monoclinic InSe3Y(010) slab (P21/m, No. 11), 8.3 Å film
functional: GW (G0W0@PBE)
calculated smallest direct gap: 3.268 eV

monoclinic BaLi2SSe3Si (Cm, No. 8), substitutional Br on the Se site (site 1 of 2), 1 in 12
functional: r²SCAN
total magnetic moment per cell: 1 μB
largest local spin magnetic moment μ_spin: 0.273 μB

ScNiAlO4 (Imma), neutral Ni vacancy, 28-atom cell, from the pure elements
functional: r²SCAN
remark: not the ground state
formation energy E_f: 3.48 eV

orthorhombic CdMg2S2Se(010) slab (Cmc21, No. 36), 3.6 Å film
functional: r²SCAN
ionization potential (IP): 6.41 eV

tetragonal Ag2Au5Cu(100) slab (I4/mmm, No. 139), 10.0 Å film
functional: HSE06
remark: doubtful: it includes the strain energy of another functional's geometry
E_surf: 0.98 J/m²

monoclinic La2PtSi2(010) slab (C2/m, No. 12), 4.3 Å film
functional: PBEsol
workfunction: 2.47 eV

tetragonal IrNi3Si4Zr2 (P-4m2, No. 115), neutral H in an interstitial position, 40-atom cell
functional: PBEsol
density of electronic states g(E) within roughly 0.4 eV on either side of the Fermi level: 0.420 states/eV per atom

trigonal CaInPd (P31m, No. 157), substitutional Li on the Pd site (next to 3 Ca and 6 In), 1 in 9
functional: r²SCAN+SOC
remark: doubtful: it includes the strain energy of another functional's geometry
ΔE_sub: 1.23 eV

orthorhombic Br3ClCs2Hg (Immm, No. 71)
functional: HSE06
ΔE_f: -1.45 eV atom⁻¹

triclinic BaBiIrO6Sr (P1, No. 1)
functional: HSE06
net spin moment: 0.20 Bohr magnetons per atom

modified-fluorite ruthenium(IV) oxide
functional: PBEsol
density of electronic states g(E) within roughly 0.4 eV on either side of the Fermi level: 0.533 states/eV per atom

tetragonal Ag4Au4Sn (I4/mmm, No. 139), neutral Ag vacancy, 27-atom cell
functional: r²SCAN
average outward breathing displacement of the defect's nearest neighbours: -0.049 Å
largest displacement of a host atom: 0.193 Å

tetragonal Ta4W(100) slab (I4/m, No. 87), 10.9 Å film
functional: PBEsol
E_surf: 3.17 J/m²

rhombohedral BaPb3(0001) slab (R-3m, No. 166), 22.9 Å film
functional: r²SCAN
density of electronic states g(E) within roughly 0.2 eV on either side of the Fermi level: 0.447 states/eV per atom

hexagonal MoN4WZn2(11-20) slab (P-6m2, No. 187), 7.2 Å film
functional: TM
remark: doubtful: it includes the strain energy of another functional's geometry
E_surf: 3.04 J/m²

monoclinic Hf4S7Se (Cm, No. 8), two-dimensional crystal, 1 layer
functional: r²SCAN+rVV10
cleaving energy: 0.29 J/m²